First-principles data

At the LDA level, ordered Sr0.5Ca0.5Te2 (P4/nbm) (remark: doubtful: the gap is so narrow that the bands may be crossed or inverted) shows a calculated min. direct gap of 0.996 eV. At the HSE06+D3(BJ) level, a freestanding sheet of Hf2ZrSn2S10 (Cm) (number of layers: 1) shows a calculated min. direct gap of 2.152 eV and a harmonic average of the effective mass of holes over crystal directions of 0.406 m0. According to HSE, the (110) surface of BeZnS2 (I-42d) (7.2 Å film) has a calculated min. direct gap of 4.585 eV. According to r2SCAN+D3(BJ)-ATM, the (001) face of Y2SnTe4 (C2/m) (20.3 Å slab) has a calculated min. direct gap of 0.869 eV. At the LAK level, the (010) face of MgAgInSe3 (Cm) (4.2 Å slab) shows a calculated min. direct gap of 2.235 eV. According to HSE, a (10-10) surface slab of Rb2O (t ≈ 14 Å, outermost Rb atoms replaced with Na) has a calculated min. direct gap of 1.144 eV. At the LDA level, the (11-20) face of Al4NP3 (R3m) (5.5 Å slab) shows a calculated min. direct gap of 0.548 eV. According to GGA-PBEsol, the (100) face of Ga5NP4 (Imm2) (5.6 Å slab) has a calculated min. direct gap of 0.758 eV. At the r2SCAN+D3(BJ) level, Bi2Ti2O7 (C2/m) (remark: doubtful: it relaxed to a cell whose proportions differ from the given one's by over 8%) shows a calculated min. direct gap of 3.233 eV. Measurements on Bi2Ti2O7 (pyrochlore, Fd-3m) find a band gap of 2.8 eV (approximate). According to HSE12s, AgCd2AlO4 (I-42m) has a calculated min. direct gap of 2.106 eV. At the BLYP level, the (111) surface of Rb2PdI6 (Fm-3m) (19.1 Å film) shows a calculated min. direct gap of 0.264 eV. According to HISS, a freestanding sheet of YBr3 (R-3) (3L) has a calculated min. direct gap of 5.843 eV and a harmonic average of the effective mass of holes over crystal directions of 4.340 m0.